the second transition state in the aqueous cleavage of the Si-O bond of Si(OH)3-OGe(OH)3 (a cluster model of SiGe's oxide) by HF with HCl, 3 further explicit waters, etchant at 1 mol/L, its parts already together, associative path; at this point: H transfer by B3LYP-D4/C-PCM → r(Si–O_leaving) 1.867 Å, magnitude of the imaginary vibrational frequency 400 cm⁻¹
gallium(III) antimonide, hydrogen-hydrogen pair (H_i–H_i), charge 0, C1 but nearly Cs symmetry, local vibrational mode: the highest of 4, mainly a stretch of H-H by DFT (r2SCAN) → anharmonic fundamental wavenumber without mode coupling 3807 cm⁻¹, anharmonic v = 0 → 2 transition wavenumber 7294 cm⁻¹, anharmonic fundamental wavenumber with deuterium substituted for both hydrogen atoms 2757 cm⁻¹, ν(H)/ν(D) (anharmonic) 1.381, anharmonic frequency shift relative to the harmonic value -7.4 %
SiH4 adsorbed on Si-terminated IrSi(011) (axes b < a < c) precovered with 2.5 CH2CHCH2 per nm², lateral cell area: 1.57 nm² by rev-vdW-DF2 → total net Bader charge summed over the adsorbate atoms -0.01 e, ΔWF on adsorption 0.04 eV, highest harmonic wavenumber of the adsorbate 2173 cm⁻¹
SiH4* → SiH3* + H* on Br-precovered, Si-terminated tetragonal WSi2(112) (6.4 Br/nm²), lateral cell area: 1.24 nm² by optB88-vdW//rev-vdW-DF2 (remark: the same calculation in rev-vdW-DF2 missed its lab check on clean surfaces' barriers; the layer has a lower arrangement that the search missed; the surface itself rearranges) → E_a,app (from the gas-phase reactant) 0.54 eV